| crystal | symmetry | system | theory | remark | result | lab value |
|---|---|---|---|---|---|---|
| WCo3Al2 | P4/mmm | -0.75% biaxial strain in the (001) plane | r²SCAN | - | softest optical mode frequency at q = 0 (negative if unstable) 126.1 cm⁻¹ | - |
| W5Cu | P4/mmm | on the lattice of Nb5Cu | r²SCAN | - | product of resistivity and electron mean free path along the c direction 13.40 10⁻¹⁶ Ω m² | - |
| InGa3Sb4 | Cm | - | HISS | - | calculated smallest valence-to-conduction band gap at the same k-point 0.784 eV; reciprocal of the direction-averaged inverse hole effective mass 0.105 mₑ | Ga0.75In0.25Sb (alloy, F-43m): band gap 0.5 eV (polycrystal, 300 K, electrical and optical) |
| Nb4Ir4Ga2BiSb | I-4 | - | HSEsol | - | θD from the mean sound velocity 331.3 K | - |
| Mg2AgInS4 | #8 | - | HSE | - | calculated energy gap 1.7 eV | - |
| wurtzite MgTe | #186 | uniaxial strain ε = -2% along [11-20] | DFT-LDA | - | strain energy 1.408 meV atom⁻¹; applied uniaxial stress (σ > 0 for tension) -0.699 GPa | - |
| Ti3InB | #221 | - | HSE | - | bulk modulus K 141 GPa | - |
| Sc3BrCl2I6 | #8 | - | r²SCAN+D3(BJ) | - | volume 42 Å³ per atom | - |
| SnGe12Si3 | #156 | biaxially strained by +3% in the (0001) plane, cell otherwise fixed | GFN1-xTB (tight binding) | - | strain energy 19.36 meV atom⁻¹; mean in-plane stress σ∥ (positive = tensile) 3.890 GPa | - |
| Ag2CdPbS2Se2 | #42 | [100], [010] shear strain component = +2.4% | MS2 | - | density of electronic states g(E) within roughly 0.2 eV on either side of the Fermi level 0.089 states/eV per atom | - |
| Sc4GeO8 | #12 | - | GGA-PBEsol | without LO-TO splitting | highest-frequency Γ mode without LO–TO splitting 700 cm⁻¹ | - |
| Ag6BiSb | Pmm2 | - | HSE | - | formation energy per atom 0.0 eV/atom | - |
| SrThCl6 | R-3 | - | r²SCAN+D4 | - | volume 32 Å³ per atom | - |
| BSb | #136 | - | r²SCAN | doubtful | static εr 11 | - |
| epsilon-Bi2O3 | - | - | DFT-LDA | doubtful: it includes the strain energy of another functional's geometry | formation energy per atom -1.5 eV/atom | Bi2O3 (monoclinic, P21/c): formation enthalpy -574 kJ/mol (298 K) |
| As2SSe2 | #166 | - | r²SCAN+D4 | - | formation energy per atom -0.1 eV/atom | - |
| Si3C2 | Cm | +0.8% biaxial strain in the (001) plane | PET-OMAD-S (machine-learned potential) | - | strain energy 1.182 meV atom⁻¹; mean in-plane stress σ∥ (positive = tensile) 2.054 GPa | - |
| TaAl2 | #129 | - | DFT-LDA | - | density of electronic states g(E) within roughly 0.2 eV on either side of the Fermi level 0.843 states/eV per atom | - |
| SrMn2Cl6 | #162 | - | BEEF-vdW | - | magnetic moment per atom 1.1 μB per atom | - |
| Nb6IrAl | Pm-3 | on the lattice of W6IrAl | GGA-PBEsol | - | density of electronic states g(E) within roughly 0.2 eV on either side of the Fermi level 0.874 states/eV per atom | - |
| SrCaSc2Sb2O2 | #25 | - | r²SCAN | - | volume 24 Å³ per atom | - |
| Ba3Sr4O7 | #71 | uniaxial strain ε = -3.6% along [001] | GGA-PBEsol | - | strain energy 9.086 meV atom⁻¹; applied uniaxial stress (σ > 0 for tension) -4.392 GPa | - |
| LaTi2Zn | #99 | - | PET-OMat-S (machine-learned potential) | - | volume 21 Å³ per atom | - |
| Cd4SSe2Te | #115 | - | r²SCAN | - | reciprocal of the direction-averaged inverse hole effective mass 0.258 mₑ | - |